We ran r2SCAN+rVV10 on the reaction [C2H5O]* + Ru(tmm)(CO)3 → [C2H5O]Ru(tmm)(CO)2* + CO (Ru(tmm)(CO)3 = tricarbonyl(trimethylenemethane)ruthenium) at a full inhibitor layer of ethanol (bound by EtOH → C2H5O* + ½ H2; 6.7 per nm²), less one molecule per cell, on pristine W(110) (simulation cell cross-section 1.48 nm²) (remark: not checked against measurements; from a constrained structure, not a true saddle; the reference layer relaxed to a lower form) and found that its transition-state energy referenced to the reactants at infinite separation is 3.88 eV and its transition-state energy relative to the adsorbed state is 4.30 eV.

We ran r2SCAN meta-GGA on interstitial O in amorphous In-Ga-Zn-O with an In:Ga:Zn atomic ratio of 3:1:2 (charge state -1, bonded neighbors of O: Zn (1.94 Å), Zn (2.11 Å), In (2.26 Å)) (remark: a learned potential made the glass) and found that its Bader effective charge of that O is -0.96 e.

When the electron-induced heterolytic cleavage MoCl(CO)₂ → Mo(CO)₂⁺ + Cl⁻ in the gas phase is calculated with B2GP-PLYP-D3(BJ)//ωB97X-D3(BJ) (remark: not checked against measurements; a ground state's spin is unsure), the thermodynamic threshold (T = 0 K) is 7.79 eV.

We ran rev-vdW-DF2//r2SCAN+rVV10 on the reaction MoCl5 → MoCl4* + Cl* at a full inhibitor layer of butylphosphonic acid (bound by BuPO3H2 + OH* → PC4H10O3* + H2O; 3.3 per nm²) on a-HfO₂ with a surface OH coverage of 6.7 per nm² (simulation cell cross-section 1.19 nm²) (remark: not checked against measurements; an unconfirmed saddle; one patch of a glass that a learned potential made) and found that its transition-state energy referenced to the reactants at infinite separation is 0.66 eV, its transition-state energy relative to the adsorbed state is 1.19 eV and its ETS(inhibited) − ETS(uninhibited), each at its best site is 2.83 eV.

We ran r2SCAN+rVV10 on rescaled rev-vdW-DF2 geometries on W substituting for one Si atom at a depth of 2.1 Å in Sc-terminated ScSi(010) (axes c < a < b, W relaxes off the site) (remark: the same calculation in rev-vdW-DF2 missed its lab check on pure metals; a host atom moved far off its site; reference state: run without spin, though it may be magnetic) and found that its segregation energy E_seg with respect to the same type of site at a depth of 5.4 Å (negative if this site is favoured) is -0.58 eV.

When Al(CH₃CH(CH₂)CH₃)3(ad) + RhCl(CO)₂(ad) → Al(CH₃CH(CH₂)CH₃)3Cl(ad) + Rh(CO)₂(ad) on RhAl(110) (Al/Rh-terminated) is calculated with rev-vdW-DF2 (remark: this method missed its lab check; only an estimate, as no saddle converged), the barrier height from the separately adsorbed reactants is 1.30 eV.

When the reaction O-H* + Zr(NMe2)4 → O-Zr(NMe2)3* + HNMe2 (Zr(NMe2)4 = tetrakis(dimethylamido)zirconium) on methyl-functionalized amorphous SiO₂ (model of SiOCH) with 2.8 Si-CH₃/nm² and 1.4 OH/nm² (in-plane cell area 1.45 nm², pressure of the gas 10 Pa) is calculated with transition-state theory on HSE06-D3(BJ)//r2SCAN+rVV10 (remark: r2SCAN+rVV10 missed its lab check on sticking probabilities; an upper limit; no saddle was found; one patch of a glass that a learned potential made; the slab may have a lower form), the log10 of the reaction probability at 250 °C is 0.0.

When a complex of O incorporated on the N sublattice and a vacancy on the N sublattice in β-Si₃N₄ (charge -1, spin 1/2, on the N site with 3 Si at a mean 1.73 Å and the N site with 3 Si at a mean 1.74 Å, about Cs symmetry, nucleus: N with 3 Si at 1.72 to 1.74 Å, 3.77 Å from the atom with the most spin, mean of 2 alike) is calculated with PBEsol on HSE06 geometries, the ¹⁴N Fermi contact hyperfine constant is 2.12 MHz, the dipolar hyperfine coupling T of ¹⁴N (A∥ = A_iso + 2T) is 0.58 MHz, the ¹⁴N nuclear quadrupole coupling constant is -2.17 MHz and the N↑ − N↓ in the atom's Voronoi cell is 0.017 electrons.

We ran rev-vdW-DF2 on the reaction AlH(CH3)2Cl* + TiCl3* → Al(CH3)2Cl* + TiHCl3* on Al-terminated γ-TiAl(110) (remark: this method missed its lab check; a bond is so stretched that an adsorbate may be little more than its pieces; the barrier may be far too high, as the path may not begin at the reactant's lowest pose; the path may not begin at the reactant's pose; no saddle, as the path falls straight to the products) and found that its barrier along the proposed path, relative to the separately adsorbed reactants is 0.50 eV.

We ran HSE06 hybrid DFT on the N interstitial in wurtzite ZnO (charge +2, spin 1/2, about Cs symmetry, nucleus: O with 1 N at 1.33 Å and 3 Zn at 2.15 to 2.20 Å, 1.33 Å from the atom with the most spin) (remark: this charge is never the stable one) and found that its local p-channel spin population (PAW-sphere projection) is 0.124 electrons.

We ran RPBE-D3//r2SCAN+rVV10 on WF6 adsorbed on Ge(100)-(2×1), with one Cl on each dimer atom (coverage 0.78 per nm², intact) (remark: not checked against measurements) and found that its adsorption energy E_ads (negative = exothermic) is -0.19 eV.

We ran r2SCAN+rVV10 on a Cl atom (bonded to B) of intact adsorbed BCl3 on Ru(0001)-p(2×2)-O (θ = 1/4, hcp sites) (surface concentration Γ = 0.99 nm⁻²) (remark: at best metastable, as a reacted form is lower) and found that its bonded Cl–B distance is 1.79 Å and its height relative to the topmost heavy atom of the surface before adsorption is 2.3 Å.

When the gas-phase ion-pair formation e⁻ + GaMe2(SH) → GaMe(SH)⁺ + CH3⁻ + e⁻ is calculated with r2SCAN-D4//ωB97X-D3(BJ) (remark: not checked against measurements), the thermodynamic threshold (T = 0 K) is 9.78 eV.

When Sc substituting for Hf at the 180° domain wall on (010) in ferroelectric orthorhombic (Pca2_1) Hf₀.₅Zr₀.₅O₂ (tetragonal pattern unchanged across the wall, polar layers unshifted, cations ordered in alternating planes ⊥ c, charge q = -1, defect position (0, 0, 0) in nonpolar parent-cell coordinates, wall area 53 Å²/defect, non-crossing wall motion (each O stays in its own cation tetrahedron)) is calculated with r2SCAN+rVV10 (remark: not checked against measurements), the energy barrier for moving the defect-free domain wall over the same wall area is 0.141 eV.

When the surface reaction Mo(CO)₂_ads → Mo(CO)_ads + CO_ads on Mo(110) with a N precoverage of 10.7 × 10¹⁴ atoms/cm² (cell cross-section 1.12 nm^2) is calculated with harmonic transition-state theory on rev-vdW-DF2 (remark: this method missed its lab check on clean surfaces' barriers; the surface itself rearranges; the layer has a lower arrangement that the search missed; the barrier may be too high, as the path starts above the reactants' lowest state; the layer rearranges into a higher form than its reference, and a lower one may exist), the log₁₀ of the forward rate constant kf (s⁻¹) at 200 °C is -4.4, the log₁₀ of the forward rate constant kf (s⁻¹) at 300 °C is -1.4, the log₁₀ of the forward rate constant kf (s⁻¹) at 400 °C is 0.6 and the lg(k_rev/s⁻¹) at 300 °C, site-normalised, unit coverages is -6.2.

When the polar Pca2₁ phase of HfO₂ with 9.38 cat.% Pb and compensating vacancies on 4.69% of O sites (fully relaxed, single Hf₂₉Pb₃O₆₁ SQS) is calculated with HSE06 on r2SCAN+rVV10 geometries (remark: not checked against measurements), the calculated band gap (counting any defect levels) is 4.07 eV.

When an ordered monolayer of the aminosilane C6H17NSi (O-H* + R-SiMe2(NMe2) → O-SiMe2R* + HNMe2, R = ethyl) on hydroxylated α-Al2O3(0001), with 15.3 bridging OH per nm² (2.56 molecules per nm², 2 per cell) is calculated with optB88-vdW on rev-vdW-DF2 geometries (remark: this kind of calculation missed its lab check; such changes were mostly too negative), the work function change upon coating (vacuum level shift, no band bending) is 0.34 eV.

When an isolated pair of neutral Cu and Cd atoms (lowest electronic state found, spin-unrestricted) is calculated with scalar-relativistic ωB97M-V (remark: unlike r2SCAN's), the net unpaired electron count at an internuclear distance of 0.5 Å is 1 and the net unpaired electron count at an internuclear distance of 0.8 Å is 1.

We ran HSE06 on r2SCAN geometries on an O atom (bonded to 1 In and 2 Ga; 3.12 Å from the defect) at interstitial H (charge -1; as H on metal; nearest metals In at 1.8 Å, Zn at 2.1 Å, In at 2.6 Å, Zn at 2.8 Å and In at 3.0 Å) in amorphous oxide with a metal composition of In:Ga:Zn = 4:1:1 (remark: such values missed their lab check; a learned potential made the glass; usually not the lowest form at this charge) and found that its C_Q (e²qQ/h) of ¹⁷O is 5.24 MHz.

We ran r2SCAN on r2SCAN+rVV10 geometries on reacted EtOH (split into C2H5O (on Ta) and H (on Ta)) on bare Ta(110) (coverage 0.81 per nm²) (remark: other products may be lower) and found that its work function of the adsorbate-covered surface is 4.24 eV.

We ran HISS on N on O's site in amorphous In-Ga-Zn oxide (In:Ga:Zn = 3:1:1) (at an O site originally bonded to Zn at 1.91 Å, Zn at 1.94 Å, In at 2.10 Å) (remark: a learned potential made the glass; not checked against measurements, and a related check on crystals missed; a single hole may be bound too weakly; one site in one model; may include the glass's own relaxation) and found that its (0/-) defect level below the bottom of the conduction band is 0.27 eV and its (0/-) defect level above the top of the valence band is 2.85 eV.

When a complex of F incorporated on the C sublattice and a vacancy on the Si sublattice in 4H-SiC (on the hexagonal site of Si and the quasi-cubic site of C, magnetic moment 2 μB at charge +1 and 1 μB at charge 0, metastable configuration at charge 0) is calculated with r2SCAN meta-GGA (remark: such values missed their lab check), the PL FWHM (0 K, hole capture, initial charge 0) is 0.36 eV.

We ran B3LYP-D4/C-PCM with no outer waters on [Ta(C₂H₂O₃)(OH)₃(H₂O)]⁰(aq) (distorted octahedral, singlet, ligand bound by 1 alcohol O and 1 carboxyl O; ligand, in any protonation state: glycolate) and found that its O-H bond distance (most positive H) is 0.972 Å, its ZPE is 282.2 kJ mol⁻¹ and its co-ordination number of the tantalum centre is 6.

We ran ωB97M(2) with measured sublimation enthalpies and rev-vdW-DF2's formation energy of the solid on the reaction 3/2 [RhCl(CO)2]2(g) + 11/4 Si2H6(g) → Rh3Si4(s) + 3/2 SiCl2(g) + 6 CO(g) + 33/4 H2(g) (remark: the same calculation in ωB97M-V missed its lab check) and found that its heat of reaction at 298 K (ΔH) is -2.94 eV.

When P incorporated on the O sublattice in YAG (Y₃Al₅O₁₂) is calculated with HSE06 hybrid DFT, the nearest-neighbor P-Al distance (charge state -1) is 2.12 Å and the phosphorus displacement from the lattice site in the -1 charge state is 0.36 Å.

We ran rev-vdW-DF2//r2SCAN+rVV10 on the reaction HF(g) → F(surface) + 1/2 H2(g) on clean C(100)-(2×1) surface of diamond, with symmetric dimers, after uptake of 19.8 F atoms/nm² (1.01 nm^2 surface supercell) (remark: r2SCAN+rVV10 missed its lab check on metals; a rebuilt layer, which a real surface needn't reach; r2SCAN+rVV10's magnetism here may be an artefact; this coverage is unstable against its neighbours, or a lower structure was missed) and found that its integral reaction energy at this coverage, averaged from zero coverage is -0.23 eV.

We ran transition-state theory on rev-vdW-DF2//r2SCAN+rVV10 on HfCl4 adsorbed on a full inhibitor layer of trimethoxy(propyl)silane (bound by Si(nPr)(OMe)3 + H* → SiC5H13O2* + CH4O; 2.3 per nm²) on hydroxylated m-ZrO₂(-111) with 4.5 × 10¹⁴ bridging OH/cm² (in-plane cell area 1.33 nm², pressure of the gas 10 Pa) (remark: not checked against measurements; with estimated vibrations) and found that its log10 of the fractional coverage of physisorbed or chemisorbed intact molecules in equilibrium with the gas at 250 °C, not counting reactions is -10.3.

When gaseous CuMe2 (name: dimethylcopper) is calculated with ωB97X-D3(BJ), the Cu Hirshfeld charge is 0.44 e, the stockholder (Hirshfeld) charge on each methyl ligand is -0.22 e, the unpaired spin population on copper from Hirshfeld analysis is 0.44 and the Hirshfeld spin on each CH₃ ligand is 0.28.

We ran RPBE//r2SCAN+rVV10 on the etch step *CoF + *F → CoF2(g) (the Co is an adatom, and takes F from the terrace) on Co(0001) bearing 4.8 terrace F per nm² (0.84 nm^2 surface supercell) (remark: not checked against measurements; the initial surface has a lower form) and found that its ΔE_rxn before desorption of the products is -0.05 eV.

We ran HSE06 hybrid DFT on vacant O site near the junction of Si₄O₅N₂ with the (001) surface of Si (0.3 Å into the amorphous Si4O5N2 from interface 1, total charge 0, reaction: Si-Si + HCl → Si-Cl + H-Si) (remark: one path at one site in one model; not checked against measurements) and found that its EIS − E(site⁰) − E(HCl, gas) is 0.03 eV, its ΔETS vs. neutral site + HCl(g) is 1.82 eV and its final-state energy relative to the isolated neutral site and gas-phase HCl is 0.09 eV.

We ran GGA-PBEsol on ZB Al₀.₆₇Sc₀.₃₃N:Ca,O (8.33% of cations replaced by Ca, 8.33% of anions by O) (fully relaxed, single Al₂₈Sc₁₆Ca₄N₄₄O₄ SQS) (remark: the same calculation in HSE06 missed its lab check) and found that its calculated band gap (counting any defect levels) is 2.34 eV.

When the post-reactive complex for MoF₆ + Al(CH₃)₂Cl → MoClF₅ + Al(CH₃)₂F (ligand exchange, gas phase) (multiplicity = 1) is calculated with PBE0-D3(BJ)//ωB97X-D3(BJ) (remark: not checked against measurements), the H − H(separated reactants) at 298 K is -46.7 kJ mol⁻¹.